Simulation summary

[PBE0-D3(BJ)//ωB97X-D3(BJ)] gas-phase reaction Al(CH3)3 + cyclo[NHSiH2NHSiH2] → Al(cyclo[NSiH2NHSiH2])(CH3)2 + CH4, second reactant: a molecular model of a silazane ring of two Si; surface modeled: silicon nitride (remark: not checked against measurements; a structure keeps a stray imaginary mode): Δ_rH(298 K) = -121.3 kJ mol⁻¹
[r2SCAN-D4//PBE0-D3(BJ)] gas-phase reaction MoOF4 → MoOF3 + F: Δ_rH(298 K) = 464.3 kJ mol⁻¹
[ωB97M-V//ωB97X-D3(BJ)] the gas-phase ligand exchange TaBr5 + Al(CH3)2Cl → TaBr4Cl + Al(CH3)2Br (remark: not checked against measurements): Δ_rH(298 K) = -3.4 kJ mol⁻¹, reaction Gibbs energy Δ_rG at 100 °C and 1 bar = -6.2 kJ mol⁻¹, reaction Gibbs energy Δ_rG at 200 °C and 1 bar = -7.1 kJ mol⁻¹, reaction Gibbs energy Δ_rG at 300 °C and 1 bar = -8.0 kJ mol⁻¹, reaction Gibbs energy Δ_rG at 400 °C and 1 bar = -8.9 kJ mol⁻¹
[CCSD(T)//PBE0-D3(BJ)] gas-phase reaction AlF → Al + F (remark: not checked against measurements): Δ_rH(298 K) = 669.6 kJ mol⁻¹
[ωB97M-V//PBE0-D3(BJ)] gas-phase reaction SiBr2 → SiBr + Br: Δ_rH(298 K) = 359.3 kJ mol⁻¹
[PW6B95-D3(BJ)//ωB97X-D3(BJ)] gas-phase ligand exchange InCp + AlH3 → InH + AlH2Cp (remark: not checked against measurements): Δ_rH(298 K) = 77.7 kJ mol⁻¹
[CCSD(T)//PBE0-D3(BJ)] the gas-phase reaction GaH2Me → GaH + CH4 (remark: not checked against measurements): ΔH_rxn at 298 K = 41.4 kJ mol⁻¹
[PBE0-D3(BJ)//ωB97X-D3(BJ)] gas-phase ligand exchange between AlH(CH₃)₂ and SiH₂I₂ to form AlH(CH₃)I and SiH₂ICH₃ (remark: not checked against measurements): Δ_rH(298 K) = -85.0 kJ mol⁻¹
[PBE0-D3(BJ)//ωB97X-D3(BJ)] gas-phase reaction HfI4 + SiF(OH)(OSiH3)2 → Hf(OSiF(OSiH3)2)I3 + HI, second reactant: a molecular model of a silanol beside a fluoride; surface modeled: silica (remark: not checked against measurements): Δ_rH(298 K) = -26.7 kJ mol⁻¹
[PBE0-D3(BJ)//ωB97X-D3(BJ)] the gas-phase reaction HF + SiH(NH2)3 → H2 + SiF(NH2)3, second reactant: a molecular model of a hydride on nitride; surface modeled: silicon nitride (remark: not checked against measurements): Δ_rH(298 K) = -148.2 kJ mol⁻¹
[ωB97M-V//ωB97X-D3(BJ)] gas-phase silylation reaction SiH(CH₃)₃ + Si₂H₆ → CH₃SiH(CH₃)SiH₃ + SiH₃CH₃ (remark: not checked against measurements): Δ_rH(298 K) = 7.3 kJ mol⁻¹, reaction Gibbs energy Δ_rG at 100 °C and 1 bar = 2.1 kJ mol⁻¹, reaction Gibbs energy Δ_rG at 200 °C and 1 bar = 1.0 kJ mol⁻¹, reaction Gibbs energy Δ_rG at 300 °C and 1 bar = 0.0 kJ mol⁻¹, reaction Gibbs energy Δ_rG at 400 °C and 1 bar = -1.0 kJ mol⁻¹
[ωB97M-V//ωB97X-D3(BJ)] gas-phase silylation reaction Al(CH₃)₂Cl + SiH₂Cl₂ → Al(SiHCl₂)(CH₃)₂ + HCl (remark: not checked against measurements): Δ_rH(298 K) = 171.9 kJ mol⁻¹, reaction Gibbs energy Δ_rG at 100 °C and 1 bar = 172.1 kJ mol⁻¹, reaction Gibbs energy Δ_rG at 200 °C and 1 bar = 173.1 kJ mol⁻¹, reaction Gibbs energy Δ_rG at 300 °C and 1 bar = 174.0 kJ mol⁻¹, reaction Gibbs energy Δ_rG at 400 °C and 1 bar = 174.9 kJ mol⁻¹
[PW6B95-D3(BJ)//ωB97X-D3(BJ)] gas-phase ligand exchange between SiCl(CH₃)₃ and Zn(C₂H₅)₂ to form SiCl(CH₂CH₃)(CH₃)₂ and Zn(C₂H₅)(CH₃) (remark: not checked against measurements): Δ_rH(298 K) = -10.1 kJ mol⁻¹
[r2SCAN-D4//PBE0-D3(BJ)] gas-phase reaction SeH(vinyl) → SeH2 + C2H2 (remark: not checked against measurements): ΔH_rxn at 298 K = 150.4 kJ mol⁻¹
[ωB97M(2)//PBE0-D3(BJ)] gas-phase reaction cyclo[C(CH3)(SiH3)CHCHCHCH] → cyclo[CH(CH3)CHCHCHCH] + SiH2 (remark: not checked against measurements): Δ_rH(298 K) = 244.3 kJ mol⁻¹
[CCSD(T)//PBE0-D3(BJ)] gas-phase reaction RhF3 + H2 → RhHF2 + HF (remark: not checked against measurements; the program warned about an electronic state; a large T1 diagnostic): ΔH_rxn at 298 K = -123.5 kJ mol⁻¹